Calculated properties

[BEEF-vdW] Zr₂WTi₂C₅ [R3m], neutral vacant tungsten site (Va_W), 40-atom supercell: average DOS within approximately ±0.4 eV of the Fermi level = 0.252 states/eV per atom